Computed values

amorphous SiO2 with 4.1 OH per nm², reaction W(CO)6 → W(CO)5* + CO, 1.45 nm² cell / r²SCAN+rVV10 (remark: one patch of a glass that a learned potential made; the slab has a lower form) / dTS(W–O) of the bond formed in the reaction: 2.84 Å / W–C separation at the saddle point for the bond that breaks: 2.97 Å / minimum possible magnitude of the transition state's imaginary frequency: 94 cm⁻¹ / ΔE_ZPE of the transition state with respect to the isolated reactants: -0.01 eV
pristine RuAl(110), C atom (bonded to 3 H and Pt, and to Ru of the surface) of intact adsorbed Pt(MeCp)Me3, adsorbate coverage of 1.00 per nm² / r²SCAN on r²SCAN+rVV10 geometries (remark: partly dissociated, with a bond stretched by over 18%; at best metastable, as a reacted form is lower) / net Bader charge of the carbon atom in the ground state: -0.28 e / Bader charge on C in the core-hole state, including the charge of the hole: -1.06 e / extra electrons in the adsorbate's Bader volumes with the core hole relative to the ground state (overestimate of charge transfer): 0.72
reaction Ru(dmpd)2* → Ru(CH3C(CH2)CHC(CH2)CH2)(dmpd)* + H* on Ru(10-15), dmpd: 2,4-dimethylpentadienyl / harmonic transition-state theory on rev-vdW-DF2 (remark: this method missed its lab check on barriers) / log10 k_fwd (s⁻¹) at 200 °C: 6.4 / log10 k_fwd (s⁻¹) at 300 °C: 7.5 / log10 k_fwd (s⁻¹) at 400 °C: 8.3 / 300 °C reverse rate constant per site at unit coverages, log10(k/s⁻¹): -6.3 / log10 of the reactive sticking probability at 300 °C: 0.0
a-InGaZnO4 at a low density of 4.75 g/cm³, O atom (bonded to 2 In and 1 Ga at 1.89 to 2.15 Å), quenched sample no. 6, free of defects / HSE06 on r²SCAN geometries (remark: such values missed their lab check; a learned potential made the glass) / ¹⁷O QCC (C_Q): 5.63 MHz
slab of Si(110) whose top-layer atoms are each capped with one H, etch step (*Si)(*SiH)SiCl2 + HCl(g) → (*SiH)SiCl3 + *SiH (HCl breaking the Si-Si back bond; once the site has reacted with 1 HCl), in-plane cell area of 1.25 nm² / transition-state theory on RPBE//r²SCAN+rVV10 (remark: r2SCAN+rVV10 missed its lab check on barriers) / log₁₀ of the barrier-crossing rate (s⁻¹ per free site) from the gas phase at 25 °C and 1 Torr: -21.6 / log₁₀ of the barrier-crossing rate (s⁻¹ per free site) from the gas phase at 250 °C and 1 Torr: -11.1 / log₁₀ of the barrier-crossing rate (s⁻¹ per free site) from the gas phase at 600 °C and 1 Torr: -5.4
layered hexagonal (held flat) AlN with Mg on 8.33% of the cation sites and Si on 8.33% of the cation sites, stress-free, one quasi-random Al40Mg4Si4N48 cell / r²SCAN+rVV10 (remark: not checked against measurements) / cell length a: 3.298 Å / unit-cell dimension along the c axis: 4.131 Å
the (100) surface of non-polar orthorhombic (Pbcn) ZrO2, with water at a chemical potential of -1.0 eV from a free molecule's energy at 0 K, lowest termination found / r²SCAN+rVV10 (remark: not checked against measurements; the Pbcn crystal isn't quite a minimum) / water coverage: 6.9 H2O per nm²
hafnium zirconate (Pc, No. 7), substitutional W on the Hf site, spin state with total moment 1 μB for defect charge -3 and 0 μB for defect charge -4 / DD-r²SCAN / (-4/-3) charge transition level above the VBM: 5.88 eV / (-4/-3) charge transition level below the CBM: 0.45 eV
clean W(110), reaction N2H4 → NH2* + NH2* (dissociative adsorption), surface supercell of 1.13 nm² / r²SCAN+rVV10 / ZPE contribution to the surface reaction barrier Ea, referenced to the adsorbed reactant: -0.11 eV / zero-point correction to ETS, with the separated reactants as the zero of energy: -0.03 eV / zero-point vibrational contribution to ΔE_ads in the pre-reaction state: 0.09 eV / zero-point energy correction to the reaction energy from the separated reactants to the product: -0.04 eV
bare rutile TiO2(110), reaction Ti(CF3COO)2* + CF3COOH(g) → Ti(CF3COO)3* + H* (on O) at a top Ti atom (originally bonded to 5 O), 1.15 nm² cell / RPBE//r²SCAN+rVV10 (remark: not checked against measurements; a state may be metastable; sensitive to the slab's thickness) / ΔE_uptake of the ligand: -0.08 eV
amorphous InGaZnO_x (In/Ga/Zn molar ratio 3/2/1), O atom (bonded to 3 In; 2.53 Å from the defect) at an O vacancy (charge +2; the missing O was bonded to 4 In; nearest metals In at 2.4 Å, In at 2.6 Å, In at 2.6 Å, In at 2.7 Å and Ga at 3.8 Å) / DFT-r2SCAN (remark: not checked against measurements; a learned potential made the glass; without the cell's charged background, about 0.2 eV higher per unit of positive charge; with the core hole its sign may differ) / initial-state oxygen 1s core-electron binding energy minus its mean value in the film without defects: 0.12 eV / defect-induced initial-state shift in the O 1s binding energy of the same atom: 0.41 eV
MeNH2 adsorbed on bare Rh(111), undissociated, 1.01 molecules/nm² / r²SCAN+rVV10 / E_def(surface): 0.07 eV / adsorbate distortion energy: 0.02 eV / interaction energy of the strained adsorbate and surface in the distortion/interaction analysis: -1.59 eV / nonlocal vdW term of the adsorption energy: -0.29 eV
amorphous indium zinc oxide with an atomic In:Zn ratio of 1:3, O atom (bonded to 3 In and 1 Zn; 3.25 Å from the defect) at an O vacancy (charge 0; the missing O was bonded to 2 In and 2 Zn; nearest metals In at 1.7 Å, Zn at 2.3 Å, In at 2.5 Å, Zn at 2.6 Å and Zn at 3.1 Å) / DFT-r2SCAN (remark: such values missed their lab check; a learned potential made the glass; it may ionize in a larger cell; includes a lasting rearrangement of the glass; the sign means little, as η is near 1) / ¹⁷O QCC (C_Q): -3.26 MHz / ηQ: 0.92
beta-trisilicon tetranitride, substitutional Y on the Si site / DD-RSH-CAM (remark: this charge state isn't settled) / nearest-neighbor Y-N distance (charge state -1): 2.10 Å / Y displacement from the ideal lattice site, charge state -1: 0.18 Å
ferroelectric LiTaO3 (R3c), interstitial Mo / G0W0 from r²SCAN + r²SCAN relaxation energies (remark: a lower state may be missing; less sure for a partly filled d or f shell; an unsure finite-size correction; the host's gap is unsure; the guest may have taken a host atom's site; not converged with the cell's size; not checked against measurements) / (+5/+6) charge transition level above the VBM: 2.33 eV
amorphous InGaZnO_x (In/Ga/Zn molar ratio 1/1/2), In atom (bonded to 5 O at 2.08 to 2.27 Å), quenched sample no. 4, free of defects / DFT-r2SCAN (remark: such values missed their lab check, which had only other elements; a learned potential made the glass) / C_Q (e²qQ/h) of ¹¹⁵In: -117 MHz / ηQ: 0.15
bare Mo(110), N atom (in NH; bonded to H, and to 3 Mo of the surface) of the adsorbed product of the step NH2* → NH* + H* (earlier: NH2 is adsorbed alone), coverage 0.89 per nm² / r²SCAN ΔSCF on r²SCAN+rVV10 geometries (remark: the product may have lower forms) / binding energy Eb of the nitrogen 1s level with respect to the Fermi energy after calibration to one experimental line: 397.25 eV
the gas-phase dissociative ionization e⁻ + Ru(chd)(CO)3 → Ru(chd)(CO)2⁺ + CO + 2 e⁻, chd: 1,3-cyclohexadiene / B2GP-PLYP-D3(BJ)//ωB97X-D3(BJ) (remark: not checked against measurements) / 0 K thermochemical limit for the reaction: 9.04 eV
one aluminum atom on a suspended hexagonal BN single layer with one nitrogen monovacancy, adatom site after deposition from below / r²SCAN+rVV10 (remark: this method missed its lab check) / height above the mid-plane of the sheet: -1.87 Å
gas-phase reaction ZrCp2Me2 → ZrCp2Me + Me / ωB97M-V//PBE0-D3(BJ) (remark: not checked against measurements) / bond strength as the dissociation enthalpy at T = 298 K: 261.9 kJ/mol / Gibbs free energy of reaction at 298 K and 1 bar: 209 kJ/mol / Gibbs free energy of reaction at 500 K and 1 bar: 174 kJ/mol / Gibbs free energy of reaction at 700 K and 1 bar: 140 kJ/mol
gas-phase oxidative-addition pathway from RuCl2(CO)2 + HCl to RuHCl3(CO)2 / transition-state theory with Eckart tunneling on ωB97M-V//ωB97X-D3(BJ) (remark: this method missed its lab check on rates; may be far slower at low pressure) / log10 of the ratio of reaction rate to collision rate at 100 °C in the high-pressure limit: -13.7 / log10 of the ratio of reaction rate to collision rate at 200 °C in the high-pressure limit: -11.6 / log10 of the ratio of reaction rate to collision rate at 300 °C in the high-pressure limit: -10.2 / log10 of the ratio of reaction rate to collision rate at 400 °C in the high-pressure limit: -9.2
Al3 Ni2 (P-3m1, No. 164), (10-10) surface, outer planes as cut: Al/AlNi/AlNi/Al at depths of 0.0/1.2/2.3/3.5 Å, axes: 4.0 × 4.0 × 4.9 Å / r²SCAN+rVV10//rev-vdW-DF2 (remark: not checked against measurements) / surface energy γ (at mid-range chemical potentials): 1.9 J/m²
gas-phase reaction B(OiPr)3 → BH(OiPr)2 + Me2CO / ωB97M(2)//PBE0-D3(BJ) (remark: not checked against measurements) / ΔH(298 K) of reaction: 172.4 kJ/mol
the aqueous cleavage of the Ge-Si bond of GeHF2-SiH3 (a cluster model of SiGe) by HF, 3 further explicit waters, etchant at 1 mol/L, direct path with no adduct / LC-ωPBE-D3(BJ)/SMD//B3LYP-D4 (remark: this method missed its lab check) / ΔG of the reactant complex vs. separated reactants (25 °C): 22.4 kJ/mol / G_rel of the TS (Ge–F formation + Ge–Si scission + 3 H transfers, 25 °C, zero at isolated reactants): 188.6 kJ/mol / G(product complex) − G(separated reactants) at 25 °C: 4.9 kJ/mol